Calculated properties

Calculations on interstitially incorporated Cu in amorphous Ta50N32O18 (relaxed from the largest voids, mean over sites) with r2SCAN meta-GGA (remark: a learned potential made the glass) yield an electrons lost by Cu at its resting site (Bader analysis) of 0.17 e, a volume assigned to copper at rest by Bader partitioning of the charge density of 12.8 Å3, a μ(Cu) at the equilibrium site of 0.0 μ_B and a nearest-neighbor distance of Cu in the relaxed structure of 2.03 angstrom.
With ωB97M-V//ωB97X-D3(BJ), we obtain for gaseous Si(iBu)Cl3 (name: trichloro(isobutyl)silane) a Cl-centred 3p character of the orbital holding the additional electron in the structurally relaxed anion of 34 %, a Si-centred 3p character of the orbital holding the additional electron in the structurally relaxed anion of 31 %, a Si-centred 3s character of the orbital holding the additional electron in the structurally relaxed anion of 24 %, a contribution from outside the free atoms' occupied shells to the extra electron's orbital in the optimised anion of 5 % and a √⟨r²⟩ of the excess-electron orbital at the anion's equilibrium structure of 2.1 angstrom.